Q: What does DFT-PBEsol give for CuFe₂Si (Fm3̄m)?
A: The ρ is 7.912 g/cc, the average nearest-neighbor distance ⟨d_NN⟩ is 2.402 Å, the cell length a is 5.547 Å and the average Cu-site bond length (8 nearest neighbors) is 2.402 Å.

Q: What does DFT-r2SCAN give for Hf₂Zr₂RuRh₃ (Cm)?
A: The ρ is 11.14 g/cc, the average nearest-neighbor distance ⟨d_NN⟩ is 2.692 Å, the cell length a is 6.490 Å, the length of lattice vector b is 8.879 Å, the length of lattice vector c is 9.951 Å and the β angle of the conventional unit cell is 99.32 deg.

Task: estimate the DFT-r2SCAN result for CaYCo (Cmcm) (AFM, alternating (100) planes).
Answer: ρ 3.672 g/cc and average nearest-neighbor distance ⟨d_NN⟩ 2.884 Å

Task: estimate the DFT-r2SCAN result for Cu₇Pb (Fm3̄m).
Answer: ρ 10.18 g/cc, average nearest-neighbor distance ⟨d_NN⟩ 2.660 Å, cell length a 7.522 Å and average Pb-site bond length (12 nearest neighbors) 2.660 Å

Task: estimate the DFT-r2SCAN result for Al2Ga2N2PAs (Amm2) (Amm2 order with 67% unlike pairs).
Answer: ρ 4.360 g/cc and average nearest-neighbor distance ⟨d_NN⟩ 2.079 Å

Task: estimate the DFT-r2SCAN result for KRuO₃ (P2₁/m).
Answer: ρ 4.385 g/cc, average nearest-neighbor distance ⟨d_NN⟩ 2.028 Å, cell length a 6.670 Å, length of lattice vector b 3.064 Å, length of lattice vector c 7.230 Å and β angle of the conventional unit cell 105.3 deg

Q: What does DFT-r2SCAN give for YLuTi₂O₆ (P3̄m1)?
A: The ρ is 6.032 g/cc, the average nearest-neighbor distance ⟨d_NN⟩ is 2.042 Å, the cell length a is 3.467 Å, the length of lattice vector c is 12.05 Å and the average Ti-site bond length (5 nearest neighbors) is 1.996 Å.

Q: What does DFT-r2SCAN give for CuAlSTe (Ama2)?
A: The ρ is 4.587 g/cc, the average nearest-neighbor distance ⟨d_NN⟩ is 2.381 Å, the cell length a is 8.051 Å, the length of lattice vector b is 8.039 Å and the length of lattice vector c is 11.20 Å.

Task: estimate the DFT-PBEsol result for Cs2LiOsC6N6 (Fm-3m).
Answer: ρ 3.366 g/cc, average nearest-neighbor distance ⟨d_NN⟩ 1.621 Å, cell length a 10.69 Å and average Os-site bond length (6 nearest neighbors) 2.018 Å

Q: What does DFT-r2SCAN give for Au2SO3 (P21/c)?
A: The ρ is 7.947 g/cc, the average nearest-neighbor distance ⟨d_NN⟩ is 1.697 Å, the cell length a is 5.020 Å, the length of lattice vector b is 9.881 Å, the length of lattice vector c is 9.105 Å and the β angle of the conventional unit cell is 118.7 deg.

Task: estimate the DFT-PBEsol result for LaMnAl (Imma).
Answer: ρ 6.067 g/cc, average nearest-neighbor distance ⟨d_NN⟩ 2.887 Å, cell length a 5.482 Å, length of lattice vector b 5.737 Å, length of lattice vector c 7.688 Å and average La-site bond length (16 nearest neighbors) 3.292 Å

Task: estimate the DFT-r2SCAN result for Ta₂NiSi₂ (P4/mbm).
Answer: ρ 11.17 g/cc, average nearest-neighbor distance ⟨d_NN⟩ 2.414 Å, cell length a 6.150 Å, length of lattice vector c 3.747 Å and average Ni-site bond length (4 nearest neighbors) 2.401 Å

Q: What does DFT-r2SCAN give for Co₃Ag₆Sn₂Bi (P3m1)?
A: The ρ is 9.885 g/cc, the average nearest-neighbor distance ⟨d_NN⟩ is 2.696 Å, the cell length a is 4.524 Å, the length of lattice vector c is 12.04 Å and the mean radius of the first coordination shell around the cobalt site is 2.895 Å.

Task: estimate the DFT-r2SCAN result for Zn₂SnPbAs₂Sb₂ (Ama2).
Answer: ρ 6.083 g/cc, average nearest-neighbor distance ⟨d_NN⟩ 2.570 Å, cell length a 8.646 Å, length of lattice vector b 8.687 Å and length of lattice vector c 12.36 Å

Q: What does DFT-r2SCAN give for disilicon tritelluride (P1)?
A: The ρ is 5.094 g/cc, the average nearest-neighbor distance ⟨d_NN⟩ is 2.576 Å, the cell length a is 5.703 Å, the length of lattice vector b is 6.905 Å, the length of lattice vector c is 8.120 Å and the mean radius of the first coordination shell around the silicon site is 3.033 Å.
In the lab, Si2Te3 (hexagonal, P-31c) shows a density of 4.5 g/cm³.

Task: estimate the DFT-PBEsol result for LaCoGe (P4/nmm) (AFM, alternating (100) planes).
Answer: ρ 7.556 g/cc and average nearest-neighbor distance ⟨d_NN⟩ 2.596 Å